DFT results

| Formula | System | Method | Electron affinity [eV] |
|---|---|---|---|
| HfSTe | two-dimensional (2D) nanosheet, bilayer, 0° twist, S atop Hf | PBE+D3(BJ) | 5.20 |